Calculated properties

Stillinger-Weber (force field) gives Cd6Zn6S9TeSe2 [No. 157] a compression modulus of 73 GPa.

HSEsol gives a film, in (11-20) orientation, of Hf3TiP4 (approximately 7 Å thick) an average DOS within approximately ±0.2 eV of the Fermi level of 0.433 states/eV per atom.

mBEEF gives TaSi6C7 [No. 160] (remark: doubtful: the average over energy may be far from the value at the Fermi level itself, and can even change the other way) an average DOS within approximately ±0.4 eV of the Fermi level of 0.139 states/eV per atom.

rVV10 predicts that a 2D sheet of MoSeTe [No. 58] (number of layers: 3) has an energy of cleavage of 0.48 J m⁻².